Simulation summary

## cubic Ni2BeSi (nickel beryllium silicide) (Fm-3m, #225)
r²SCAN results
theoretical density: 6.55 g/cc
E_coh per atom: 4.96 eV per atom
electronic density of states at the Fermi level N(EF): 0.39 per eV per atom

## trigonal intermetallic BaInSn (P3m1, #156)
r²SCAN results
theoretical density: 5.77 g/cc
signed distance to the hull of all other phases (positive above): 29 meV per atom
E_coh per atom: 3.24 eV per atom
electronic density of states at the Fermi level N(EF): 0.42 per eV per atom